Calculations on CuHfSi [P63/mmc] with PET-OMat-S (machine-learned potential) yield a bulk modulus of 138 GPa. With r2SCAN+rVV10, we obtain for fcc Ar [Fm-3m] (at 2 GPa) a volume of 27.8 Å³ per atom.